First-principles data

We ran PET-OMAD-S (machine-learned potential) on Cu4Si [I4/m] and found that its elastic constant C44 is 68.45 GPa, its Poisson's ratio (Hill average) is 0.361, its longitudinal speed of sound in a polycrystal is 5.043 km/s, its transverse speed of sound in a polycrystal is 2.349 km/s and its elastic Debye temperature is 349.2 K.
We ran PET-OMAD-S (machine-learned potential) on Pd2AuZn6 [P-62m] and found that its elastic constant C44 is 19.79 GPa, its Poisson's ratio (Hill average) is 0.400, its longitudinal speed of sound in a polycrystal is 3.863 km/s, its transverse speed of sound in a polycrystal is 1.578 km/s and its elastic Debye temperature is 218.4 K.
When Pd2CuIn [I4/mmm] is calculated with PET-OMat-S (machine-learned potential), the elastic constant C44 is 65.42 GPa, the Poisson's ratio (Hill average) is 0.347, the longitudinal speed of sound in a polycrystal is 4.362 km/s, the transverse speed of sound in a polycrystal is 2.114 km/s and the elastic Debye temperature is 282.5 K.
We ran r2SCAN on Ag2GaBO4 [I-4] and found that its elastic constant C44 is 33.55 GPa, its Poisson's ratio (Hill average) is 0.400, its longitudinal speed of sound in a polycrystal is 5.469 km/s, its transverse speed of sound in a polycrystal is 2.236 km/s and its elastic Debye temperature is 335.9 K.